Computed values

Task: estimate the PBE0-D3(BJ) result for the gas-phase reaction SiCl(OMe)3 → Si(OMe)3 + Cl.
Answer: d(Si-Cl) to the leaving ligand in the reactant 2.063 Å, summed Wiberg-Mayer bond order to the departing ligand 0.82, relaxed bond force constant k_relaxed for the bond that dissociates 258 N/m, net Bader charge on the leaving group in the reactant -0.78 e and vertical bond dissociation energy, electronic energy only 504 kJ/mol

Task: estimate the PBE0-D3(BJ) result for the gas-phase reaction SiCl3Br → SiCl2Br + Cl.
Answer: d(Si-Cl) to the leaving ligand in the reactant 2.024 Å, summed Wiberg-Mayer bond order to the departing ligand 0.90, relaxed bond force constant k_relaxed for the bond that dissociates 304 N/m, net Bader charge on the leaving group in the reactant -0.74 e and vertical bond dissociation energy, electronic energy only 444 kJ/mol

Task: estimate the PBE0-D3(BJ) result for the gas-phase reaction SiH3Cl → SiH3 + Cl.
Answer: d(Si-Cl) to the leaving ligand in the reactant 2.055 Å, summed Wiberg-Mayer bond order to the departing ligand 0.91, relaxed bond force constant k_relaxed for the bond that dissociates 284 N/m, net Bader charge on the leaving group in the reactant -0.77 e and vertical bond dissociation energy, electronic energy only 455 kJ/mol